[DFT (r2SCAN)] PbCd2S3 [Imm2] (remark: without LO-TO splitting): highest-frequency Γ mode without LO–TO splitting = 286 cm^-1
[PET-OMAD-S (machine-learned potential)] Ga3Al2P4Sb [R3m, #160] (remark: without LO-TO splitting): highest-frequency Γ mode without LO–TO splitting = 442 cm^-1